At the LAK on r2SCAN geometries level, an O atom (bonded to 1 In, 1 Ga and 1 Zn; 2.45 Å from the defect) at interstitial H (charge -1; as H on metal; nearest metals Ga at 1.6 Å, Zn at 1.8 Å, Zn at 2.5 Å, Ga at 2.6 Å and Zn at 2.7 Å) in amorphous InGaZnO4 (cooled at 3 K/ps) (remark: such values missed their lab check; a learned potential made the glass; usually not the lowest form at this charge) shows a C_Q (e²qQ/h) of ¹⁷O of 5.27 MHz.